compound  symmetry  functional  result
Sc3Ni2Al4  P-6  DFT-r2SCAN  C_abs/V of a small sphere in water (400–700 nm) 15 μm²/μm³; C_abs/V of a small sphere in water (700–1350 nm) 4.2 μm²/μm³
trigonal Li2MnBr6  #162  r2SCAN+U+rVV10  theoretical band-gap energy 0.61 eV
monoclinic Y6CSe3S2  #12  DFT-r2SCAN  incompressibility 90 GPa
monoclinic Ca9CdO10  #12  DFT-r2SCAN  average partial charge on calcium by Bader partitioning 1.53 e; average partial charge on cadmium by Bader partitioning 1.16 e; average partial charge on oxygen by Bader partitioning -1.49 e